According to r2SCAN on HSE06 geometries, O on C's site next to Ti on Si's site in 4H-SiC (P63mc) (4H polytype, charge -1, spin 1/2, on the hexagonal site of C and the quasi-cubic site of Si, about Cs symmetry, nucleus: C with 3 Si at 1.84 to 1.86 Å and 1 Ti at 2.30 Å, 2.3 Å from the atom with the most spin) has a spin-up minus spin-down electron count in the atom's Voronoi cell of 0.007 electrons. At the r2SCAN on HSE06 geometries level, a defect pair of iron replacing gallium and oxygen replacing nitrogen in hexagonal GaN (charge 0, spin 2, about Cs symmetry, nucleus: Fe with 3 N at 1.98 to 2.07 Å and 1 O at 2.20 Å, part of the defect and with the most spin) shows a spin-up minus spin-down electron count in the atom's Voronoi cell of 3.560 electrons.